{"compound": "Rb2Te2Se3", "space_group": "C2/m", "method": "HSE06", "calculated bandgap [eV]": 0.00}